DFT (r2SCAN) predicts that a Mg_Na center in juangodoyite Na₂CuC₂O₆ (space group P2₁/c) (1 in 8) (remark: doubtful: it includes the strain energy of another functional's geometry) has an energy of substitution of -1.0 eV.
DFT-PBEsol gives a Nb_Cd center in tetragonal CdAs₂ (cadmium diarsenide) (space group I4₁22) (1 in 8) an energy of substitution of 1.7 eV.
DFT-PBEsol predicts that a S_N center in rhombohedral La₃AlN (space group R3̄m) (1 in 7) has an energy of substitution of -0.1 eV.
DFT (r2SCAN) predicts that a Sn_Mg center in Heusler MgNi₂In (1 in 8) (remark: doubtful) has an energy of substitution of 0.2 eV.
DFT (r2SCAN) predicts that a Zn_Ge center in orthorhombic Ti₅Ge₂Bi (space group Fmmm) (1 in 8) has an energy of substitution of 1.6 eV.
DFT (r2SCAN) predicts that Ni substituting for Rh in a sheet of RhSbS3 (1 in 8) has an energy of substitution of 0.4 eV.
SevenNet-l3i5+D3(BJ) (machine-learned potential) gives a S_O center in rhombohedral Ca₄IrO₆ (space group R3̄c) (1 in 24) an energy of substitution of 2.6 eV.
PET-OMat-S (machine-learned potential) gives an Ir_Pt center in tetragonal Pt₂PdAl (space group P4/mbm) (1 in 16) an energy of substitution of 0.7 eV.
DFT-PBEsol gives a Mn_Fe center (site 2 of 4) in monoclinic Hf₃Fe₈Sn (space group Cm) (1 in 24) an energy of substitution of 0.2 eV.
r2SCAN+rVV10 predicts that Mn substituting for V in Sc2VAlO6 (space group R3) (1 in 4) has an energy of substitution of 1.7 eV.
DFT (r2SCAN) gives a Si_N center (site 1 of 4) in monoclinic ordered Hf₀.₅Ti₂.₅N₂O₃ (space group Cm) (1 in 12) an energy of substitution of 6.0 eV.
hybrid DFT (HSE06) gives a Na_Rb center in cubic RbUO₃ (space group Pm3̄m) (1 in 8) an energy of substitution of 0.4 eV.